HfO2/SiO2 on Si(110), Si atom (bonded to 4 O at 1.61 to 1.64 Å; 1.0 Å into the amorphous SiO2 from the SiO2/HfO2 interface nearest the channel's lower face) in a stack
functional: HSE
remark: one small model of the interface
ground-state Si partial charge from intrinsic atomic orbitals: 1.80 e